bare TiN(100) surface, reaction [CH3O]* + Mo(CO)6 → [CH3O]Mo(CO)5* + CO at a full inhibitor layer of trimethoxy(phenyl)silane (bound by SiPh(OMe)3 → SiC8H11O2* + CH3O*; 1.1 per nm²), in-plane cell area 1.78 nm² | r2SCAN+rVV10 (remark: not checked against measurements) | reaction energy (from the separated reactants to the adsorbed products): 0.36 eV
OH-terminated amorphous SiO2 (4.1 OH nm⁻²), reaction [C8H17O3P]H* + Hf(NMe2)4 → [C8H17O3P]Hf(NMe2)3* + HNMe2 (Hf(NMe2)4 = tetrakis(dimethylamido)hafnium) at a full inhibitor layer of octylphosphonic acid (bound by OctPO3H2 + OH* → PC8H18O3* + H2O; 4.1 per nm²), 10 Pa gas pressure, 1.45 nm² cell | transition-state theory on optB88-vdW//r2SCAN+rVV10 (remark: not checked against measurements; a product has no bond to the surface, and might desorb; one patch of a glass that a learned potential made; the slab has a lower form; with estimated vibrations) | log10 of the reverse rate constant in s⁻¹ (250 °C): 12.3
clean ruthenium (0001) surface, Si(NCO)4 adsorbed on a full inhibitor layer of (dimethylamino)trimethylsilane (bound by SiMe3(NMe2) → SiC5H14N* + ½ H2; 1.9 per nm²), less one molecule per cell,, 10 Pa gas pressure, 1.57 nm² cell | transition-state theory on optB88-vdW//r2SCAN+rVV10 (remark: not checked against measurements; with estimated vibrations) | log10 of the equilibrium fractional coverage by the intact molecule, ignoring reactions (250 °C): 0.0
bare amorphous HfO2 surface, tetrakis(dimethylamido)hafnium adsorbed on a full inhibitor layer of aniline (bound by aniline → C6H6N* + H*; 1.7 per nm²), less one molecule per cell,, in-plane cell area 1.19 nm² | r2SCAN+rVV10 (remark: one patch of a glass that a learned potential made; the reference layer relaxed to a lower form) | shortest distance from the molecule's N to the surface's Hf: 2.22 Å | shortest distance from the molecule's Hf to the surface's O: 2.18 Å | height of the precursor's Hf above the undisturbed layer's top heavy atom: -1.0 Å | net Bader charge of the adsorbed molecule: 0.15 e
clean copper (111) surface, reaction Ru(PhEt)(Et-chd) → Ru(Et-chd)* + PhEt* (Ru(PhEt)(Et-chd) = (1-ethyl-1,4-cyclohexadiene)(ethylbenzene)ruthenium) at a full inhibitor layer of aniline (bound by aniline → C6H6N* + ½ H2; 5.4 per nm²), 10 Pa gas pressure, 1.48 nm² cell | transition-state theory on r2SCAN+rVV10 (remark: not checked against measurements; a by-product's leaving isn't counted; a higher saddle may lie on the way; a surface atom is drawn up, over an unknown barrier; from a constrained structure, not a true saddle; the product can fall back, so it assumes a further step that takes 1 s; with estimated vibrations) | log10 of the net rate per site in s⁻¹, ignoring competing reactions (150 °C): -33.9 | log10 of the net rate per site in s⁻¹, ignoring competing reactions (250 °C): -29.8 | log10 of the net rate per site in s⁻¹, ignoring competing reactions (350 °C): -27.0
0.50 ML O/W(110) in the (2×1) phase (3-fold hollow sites), reaction Hf(NMe2)4 → C8H23HfN4* + H* (by C-H scission, on the surface's metal atoms; Hf(NMe2)4 = tetrakis(dimethylamido)hafnium) at a full inhibitor layer of aniline (bound by aniline → C6H6N* + ½ H2; 3.5 per nm²), 10 Pa gas pressure, 1.70 nm² cell | transition-state theory on r2SCAN+rVV10 (remark: not checked against measurements; with estimated vibrations) | Arrhenius activation energy of the reaction from the adsorbed state (250 °C): 1.73 eV | log10 of the prefactor of the reaction from the adsorbed state in s⁻¹ (250 °C): 8.1 | log10 of the rate constant of the reaction from the adsorbed state in s⁻¹ (250 °C): -8.6 | log10 of the reaction probability per collision (250 °C): -22.4
a-MoO3 with 4.1 OH/nm² (Mo native oxide model), reaction O-H* + MoO2Cl2 → O-MoO2Cl* + HCl at a full inhibitor layer of ethanol (bound by EtOH + OH* → C2H5O* + H2O; 3.4 per nm²), in-plane cell area 1.46 nm² | r2SCAN+rVV10 (remark: not checked against measurements; one patch of a glass that a learned potential made) | reaction energy (from the separated reactants to the adsorbed products): 0.08 eV